Computed values

SevenNet-0+D3(BJ) (machine-learned potential) predicts that 2H β-GaSe (+1% [0001] uniaxial strain) has an energy relative to the unstrained structure of 0.304 meV/atom and a σ_uniaxial (tensile > 0) of 0.383 GPa.

MACE-MPA-0+D3(BJ) (machine-learned potential) gives hexagonal CdTe (-1.6% isotropic strain within the (10-10) plane) an energy relative to the unstrained structure of 2.681 meV/atom and an average of the two in-plane principal stresses (tension taken as positive) of -0.752 GPa.

PET-MAD-S 1.6 (machine-learned potential) predicts that NiS6Ti3 (No. 148) (+1.6% (0001) biaxial strain, out-of-plane dimension fixed) has an energy relative to the unstrained structure of 5.288 meV/atom and an average of the two in-plane principal stresses (tension taken as positive) of 3.018 GPa.

MACE-MPA-0+D3(BJ) (machine-learned potential) predicts that LT-GePtTi (shear strain of +3.6% between the [001] and [110] directions) has an energy relative to the unstrained structure of 4.697 meV/atom and a stress in shear of 2.406 GPa.

PET-MAD-S 1.6+D3(BJ) (machine-learned potential) gives Cl2FLa (No. 160) (+1% [1-100] uniaxial strain) an energy relative to the unstrained structure of 0.558 meV/atom and a σ_uniaxial (tensile > 0) of 0.770 GPa.

r2SCAN+D3(BJ)-ATM predicts that CaCs2S4Zn2 (No. 12) (+1% [010] uniaxial strain) has an energy relative to the unstrained structure of 0.503 meV/atom and a σ_uniaxial (tensile > 0) of 0.610 GPa.

PET-OMAD-S (machine-learned potential) gives Cd7STe6 (No. 160) (+1% isotropic strain within the (0001) plane) an energy relative to the unstrained structure of 1.357 meV/atom and an average of the two in-plane principal stresses (tension taken as positive) of 0.671 GPa.

MS-PBEl gives BiCsHIn (No. 156) (+2% isotropic strain within the (0001) plane) an energy relative to the unstrained structure of 3.896 meV/atom and an average of the two in-plane principal stresses (tension taken as positive) of 0.959 GPa.